Computed values

At the r2SCAN+rVV10 level, ScSbO4 [#65] (face: (3 1 1)) shows a {311} Wulff area fraction of 0.0 %.